r2SCAN+rVV10 run on SnHgS2 (R3m) finished: mean atomic volume = 25.9 A^3/atom
DFT-PBE run on ordered SnS1.75Se0.25 (No. 160), -1% axial strain in the [0001] direction finished: mean atomic volume = 24.7 A^3/atom